Calculated properties

formula  symmetry  system  functional  remark  result
Nb3CN2  Pmmn  -  DFT-PBE  -  unit-cell edge length a 3.139 angstrom; length of lattice vector b 4.429 angstrom; c 9.472 angstrom; D_calc 8.040 g/cm³; mean nearest-neighbour distance 2.197 angstrom
KLiTa2O6  R32  at 4.5 GPa  PET-MAD-S 1.6+D3(BJ) (machine-learned potential)  -  cell volume per atom 11.6 Å^3/atom
ZrSSe  -  two-dimensional crystal  DFT (LDA)  doubtful  E_vac − E_CBM 5.24 eV
HfTiI8  P2  -  PBE+D3(BJ)  -  orientationally averaged effective hole mass (harmonic average) 0.568 m_0
Al5As4Sb  R3m  -  DFT-PBE  -  formation energy from the elements -0.40 eV per atom
GaAl2Sb3  P3m1  -  revPBE+D3(BJ)  -  computed energy gap 0.47 eV
SnZnO2  P4mm  at 6 GPa  rev-vdW-DF2  -  unit-cell edge length a 3.836 angstrom; c 3.932 angstrom; D_calc 6.203 g/cm³; mean nearest-neighbour distance 2.058 angstrom
SrCuSb  P6_3/mmc  -  DFT (r2SCAN)  -  formation energy from the elements -0.84 eV per atom
In2BAs3  P3m1  +0.5% uniaxial strain along [0001]  MACE-MPA-0 (machine-learned potential)  -  cell volume per atom 24.6 Å^3/atom
Sr2TiRuO6  P4/mbm  -  SevenNet-l3i5 (machine-learned potential)  -  cell volume per atom 12.3 Å^3/atom
Ga4TeSe2S  P3m1  -  PET-MAD-S 1.6+D3(BJ) (machine-learned potential)  without LO-TO splitting  ω_max(Γ) 325 1/cm
TiVI6  P-31m  -0.5% uniaxial strain along [0001]  DFT-PBE  -  total magnetic moment per atom 0.30 μ_B/atom
SnSi3  P3m1  +1.6% biaxial strain in the (0001) plane, other dimensions held  revPBE  -  strain energy Es 6.039 meV/atom; direction-averaged in-plane stress σip (positive for tension) 2.413 GPa
HgZnS2  P3m1  -1.2% biaxial strain in the (0001) plane  DFT (LDA)  -  strain energy Es 2.025 meV/atom; direction-averaged in-plane stress σip (positive for tension) -1.246 GPa
Al2AsSb  P3m1  +2% biaxial strain in the (0001) plane  DFT-PBEsol  -  unit-cell edge length a 4.260 angstrom; c 6.824 angstrom; D_calc 3.881 g/cm³; mean nearest-neighbour distance 2.539 angstrom; shortest Sb–X distance (X in the first shell) 2.640 angstrom; distance from Sb to its farthest first-shell neighbor 2.674 angstrom
LuTaO4  P-4m2  -  DFT (r2SCAN)  doubtful  me* 0.71 m_0
NiPtF6  R-3  +0.75% biaxial strain in the (0001) plane  DFT (LDA)  doubtful  orientationally averaged effective hole mass (harmonic average) 4.638 m_0
Ba3Ti2SnO9  Cmmm  -3% biaxial strain in the (001) plane  DFT-PBE  -  direction-averaged in-plane stress σip (positive for tension) -10.65 GPa
Ta6AuCu  Pm-3  -  SevenNet-l3i5 (machine-learned potential)  -  B0 189 GPa
TaW2N3  R32  -  DFT-PBE  -  cell volume per atom 10.6 Å^3/atom
HfNi2Si2  I4/mmm  +2% uniaxial strain along [001], other dimensions held  DFT (r2SCAN)  -  D(E) averaged from about 0.2 eV below to about 0.2 eV above EF 0.518 states/eV per atom
W3MoCrN5  P3m1  -  SevenNet-l3i5 (machine-learned potential)  -  formation energy from the elements -0.28 eV per atom
TiMo2ReS8  Pmm2  +0.5% biaxial strain in the (010) plane  DFT (LDA)  -  D(E) averaged from about 0.4 eV below to about 0.4 eV above EF 0.450 states/eV per atom
SnC  P6_3mc  -  HSE06@PBE  -  computed Eg (direct) 1.630 eV